First-principles data

Task: estimate the revM06 result for Na2YLiI5Br (P1).
Answer: computed VBM–CBM gap 6.1 eV

Task: estimate the EV93 result for Ti3TaRu4 (P4/mmm, No. 123).
Answer: density of states within about 0.2 eV of the Fermi energy 0.428 states/eV per atom

Task: estimate the SevenNet-l3i5 (machine-learned potential) result for InGa4As3Sb2 (R3m, No. 160).
Answer: B_0 45 GPa

Task: estimate the HSE result for YZnNiGe2 (F222).
Answer: volume 17 Å³/atom

Q: What does HSE give for VWIrAu (Pmmm, No. 47)?
A: The volume is 15 Å³/atom.

Q: What does HSE give for ZrNbGe2Sb2 (P4mm, No. 99) (-3% biaxial (001) strain at constant perpendicular cell length)?
A: The wavenumber of the lowest-lying optical phonon at the Brillouin zone centre (negative if imaginary) is 116.7 cm-1.

Q: What does AM05 give for Cs2Sr2AsBi (P4mm, No. 99)?
A: The computed VBM–CBM gap is 0.9 eV.

Q: What does r2SCAN+D3(BJ) give for 1T-TaS2 (+1.2% biaxial strain parallel to (0001))?
A: The wavenumber of the lowest-lying optical phonon at the Brillouin zone centre (negative if imaginary) is 215.0 cm-1.

Q: What does MEAM (force field) give for Ti5Pd (Cmmm, No. 65) (+3% strain along the [100] axis, no transverse cell relaxation)?
A: The σ_uniaxial (tensile > 0) is 5.766 GPa.

Task: estimate the HSEsol result for Co3AgC (Pm-3m, No. 221).
Answer: density of states within about 0.2 eV of the Fermi energy 0.160 states/eV per atom, spin polarization near the Fermi level 16.82 % and largest local spin magnetic moment μ_spin 1.980 Bohr magnetons

Task: estimate the r2SCAN+D3(BJ)-ATM result for SrMgS4 (I222, No. 23) (remark: without LO-TO splitting).
Answer: highest-frequency Γ mode without LO–TO splitting 467 cm-1

Task: estimate the PET-OMat-S (machine-learned potential) result for Rb2WOCl5 (I4mm) (remark: without LO-TO splitting).
Answer: highest-frequency Γ mode without LO–TO splitting 875 cm-1

Task: estimate the GGA-PBEsol result for MgTiCuZn (F-43m, No. 216).
Answer: volume 15 Å³/atom

Q: What does PET-OMat-S+D3(BJ) (machine-learned potential) give for ordered GaTe0.75Se0.25 (P3m1, No. 156) (under an applied pressure of 1.5 GPa)?
A: The wavenumber of the lowest-lying optical phonon at the Brillouin zone centre (negative if imaginary) is 24.45 cm-1.

Task: estimate the GGA-PBEsol result for NaRbK2OI2 (I4mm, No. 107).
Answer: wavenumber of the lowest-lying optical phonon at the Brillouin zone centre (negative if imaginary) 23.41 cm-1

Task: estimate the r²SCAN result for BaMgAsH (P4/nmm, No. 129).
Answer: B_0 40 GPa

Q: What does HSE give for ordered Mg0.5Cd0.5S (R3m, No. 160) (-1.5% biaxial strain parallel to (0001))?
A: The computed direct gap E_g,dir is 2.961 eV.

Q: What does r²SCAN give for Co3Al2Ge2 (Immm, No. 71) (-0.5% biaxial strain parallel to (100))?
A: The volume is 13 Å³/atom.

Task: estimate the LDA result for CsRbGeCl4 (I4mm, No. 107) (under uniaxial strain of -1% in the [110] direction) (remark: without LO-TO splitting).
Answer: highest-frequency Γ mode without LO–TO splitting 213 cm-1

Q: What does BLYP give for ZrTiNi (P4/nmm, No. 129)?
A: The density of states within about 0.2 eV of the Fermi energy is 1.167 states/eV per atom.

Q: What does r²SCAN give for RhIr2 (I4/mmm, No. 139)?
A: The volume is 14 Å³/atom.

Q: What does LDA give for 1T-TiS2 (P-3m1) (+1% uniaxial strain along [11-20])?
A: The density of states within about 0.2 eV of the Fermi energy is 0.231 states/eV per atom, the Fermi-surface average of v_F is 3.739 10⁵ m/s, the total energy per atom referenced to zero strain is 0.745 meV per atom and the σ_uniaxial (tensile > 0) is 1.448 GPa.

Task: estimate the PET-OMat-S (machine-learned potential) result for MoPt3Zn2 (P4/mmm, No. 123).
Answer: Hill shear modulus 75.86 GPa, isotropic Young's modulus in the Voigt–Reuss–Hill (VRH) scheme 201.1 GPa, elastic constant C11 335.6 GPa, elastic constant C12 99.96 GPa, elastic constant C13 154.6 GPa and elastic constant C33 245.5 GPa

Q: What does LDA give for Y3CuPbS7 (P63) (remark: doubtful: it includes the strain energy of another functional's geometry)?
A: The E_form is -1.5 eV per atom.